DFT results

Formula, System, Functional, Remark, "In-plane stress along the cell's 4.86 Å edge (of the equally strained bulk crystal, positive if tensile) [GPa]", "In-plane stress perpendicular to the cell's 4.86 Å edge (of the equally strained bulk crystal, positive if tensile) [GPa]", In-plane shear stress magnitude along the cell's 4.86 Å edge (of the equally strained bulk crystal) [GPa], Surface stress along the cell's 4.86 Å edge (positive if tensile) [N/m], Surface stress perpendicular to the cell's 4.86 Å edge (positive if tensile) [N/m], Magnitude of the shear surface stress along the cell's 4.86 Å edge [N/m]
a free-standing (100) film of 6 cation layers cut from polar orthorhombic (Pca21) HfO2, "polar axis c, at -3% biaxial strain, bare", r2SCAN+rVV10, not checked against measurements, -12.80, -12.89, 0.02, 0.73, 0.13, 5.23